Simulation summary

defect chalcopyrite Al₂CdS₄ by PW91 (remark: doubtful) → hole conductivity effective mass (directional harmonic mean) 2.070 m0
D03 AlCu₃, (001) plane strained biaxially by +2.4%, remaining dimensions unchanged by EAM (force field) → elastic strain energy 17.63 meV/atom, average in-plane stress (tensile positive) 9.212 GPa